DFT results

Formula  Case  Method  Remark  log10 of the per-bond transition state theory rate in s⁻¹ at 80 °C with 1 M preformed etchant complex  log10 of the per-bond transition state theory rate in s⁻¹ at 130 °C with 1 M preformed etchant complex
the aqueous oxidation of the Si-Ge bond of Si(GeH3)(OH)2-GeH3 (a cluster model of SiGe) by H2SO5  3 further explicit waters, etchant at 1 mol/L, its parts already together, multistep oxidation  LC-ωPBE-D3(BJ)/SMD//B3LYP-D4  this method missed its lab check; the change with temperature is unreliable; ωB97M-V's barriers for Ge and SiGe are far above those from measured etch rates  -1.9  -1.3